- PdAuS2 (space group R-3m): DFT (r2SCAN) bulk modulus 86 GPa
- NiMn₂VP₂ (space group Pmc2₁): DFT (r2SCAN) log moment slope with log volume 2.14, hydrostatic bulk modulus 116 GPa